DFT results

With LDA, we obtain for (La, N) co-substituted perovskite BaTiO3 (1 La on Ba sites and 1 N on O sites per 8 formula units) (most stable configuration found, fully relaxed, monoclinic Cm, pseudocubic a ≤ b ≤ c) (remark: the same calculation in r2SCAN+rVV10 missed its lab check; the cell is polar, so this may be a frozen ferroelectric's response) a soft-mode frequency along a of 74 cm-1, a soft-mode frequency along b of 74 cm-1, a soft-mode frequency along c of 81 cm-1, a soft-mode share of the ionic permittivity along a of 0.21, a soft-mode share of the ionic permittivity along b of 0.21 and a soft-mode share of the ionic permittivity along c of 0.12.